Formula  Symmetry  Case  Method  Remark  N(E) within ~0.2 eV of E_F [states/eV per atom]
In6GaSn2  C2/m  (100)-oriented surface, 12.4 Å thin film  PBEsol  doubtful  0.460
TaW3Mo8  Immm  (001)-oriented surface, 4.7 Å thin film  WC  doubtful  1.896
Y4ScAg5  P4/mmm  (110)-oriented surface, 9.9 Å thin film  PBEsol  -  0.971
Sr4IrAu  P4/mmm  (101)-oriented surface, 16.9 Å thin film  r2SCAN  -  0.399
YPdAs2  P4/nmm  (100)-oriented surface, 12.0 Å thin film  r²SCAN+D3(BJ)  -  0.558
RuIr4  I4/m  -  LDA  -  0.899
CrRu2  C2/m  -  r2SCAN  -  0.978
Y3ScIn4  -  (110) film, about 10 Å thick, with Zn for the outermost In  LDA  -  1.125
CaZn2Si2  I4/mmm  -  HSE06  -  0.160
Zr5In  Cmmm  -  r2SCAN  -  1.108
Au3Sn2Sb  C2/c  (110)-oriented surface, 13.1 Å thin film  r²SCAN+D3(BJ)-ATM  doubtful  0.422
SrRuIrGa2  I-4m2  (100)-oriented surface, 8.5 Å thin film  HSE06  -  0.377
IrPt2  P-3m1  (10-10)-oriented surface, 16.7 Å thin film  r2SCAN  -  1.375
AuAl  Pnma  (100)-oriented surface, 12.4 Å thin film  r2SCAN  doubtful  0.341
Pd8Cu  I4/mmm  (110)-oriented surface, 5.8 Å thin film  LDA  -  1.800
CaLaSe2  I41/amd  (001) surface, 11.9 Å film  HISS  doubtful: the k-mesh, or the interpolation on it, may be too coarse  0.255